First-principles data

Mg at the Σ11 (332)[1-10] symmetric tilt grain boundary in fcc Cu, sitting substitutionally on Cu positions, solute excess counted as 0.83 solute atoms per nm² by LAK + Landauer transport (remark: the same calculation in r2SCAN missed its lab check on pure metals' clean boundaries; may not be converged) → RA_doped − RA_clean -0.004 fΩ m², resistance-area product 0.183 fΩ m², 1 − T̄ (T̄ = mean electron transmission probability) 17.0 %, Landauer conductance per unit cross-sectional area 0.9299 ×10¹⁵ S/m²
Ti at the Σ3 (112)[1-10] symmetric tilt grain boundary in fcc Rh, substituting for Rh, 5.65 solute atoms per nm² by PBEsol + Landauer transport (remark: the same calculation in r2SCAN missed its lab check on pure metals' clean boundaries; may not be converged) → RA_doped − RA_clean 0.192 fΩ m², resistance-area product 0.577 fΩ m², 1 − T̄ (T̄ = mean electron transmission probability) 57.0 %, Landauer conductance per unit cross-sectional area 0.9875 ×10¹⁵ S/m²
Mg at the [1-10]-tilt Σ3 (111) symmetric grain boundary in bcc W, sitting substitutionally on W positions, solute excess counted as 5.75 solute atoms per nm² by PBEsol + Landauer transport (remark: the same calculation in r2SCAN missed its lab check on pure metals' clean boundaries; may not be converged) → RA_doped − RA_clean 0.99 fΩ m², resistance-area product 2.40 fΩ m², 1 − T̄ (T̄ = mean electron transmission probability) 69.1 %, Landauer conductance per unit cross-sectional area 0.2874 ×10¹⁵ S/m²
substitutional Ni on Cu sites at the θ-CuAl2 (112)[1-10] symmetric tilt boundary, 1.21 at/nm² of solute by PBEsol + Landauer transport (remark: the same calculation in r2SCAN missed its lab check on pure metals' clean boundaries; may include another fault beside the boundary; a lower structure may exist; may not be converged) → RA_doped − RA_clean 0.014 fΩ m², resistance-area product 0.530 fΩ m², 1 − T̄ (T̄ = mean electron transmission probability) 35.3 %, Landauer conductance per unit cross-sectional area 0.6654 ×10¹⁵ S/m²